Calculated properties

PBE run on TaAsO5 (C2/c) finished: energy of formation = -1.9 eV/atom
PBE run on WMoGeSi3 (Pm, #6) (remark: doubtful: it includes the strain energy of another functional's geometry) finished: energy of formation = -0.3 eV/atom
LDA run on Mg4I5Br3 (Cm) (remark: doubtful: it includes the strain energy of another functional's geometry) finished: energy of formation = -1.6 eV/atom
r2SCAN run on CoCuAl (I4mm, #107) (remark: doubtful: it includes the strain energy of another functional's geometry) finished: energy of formation = -0.1 eV/atom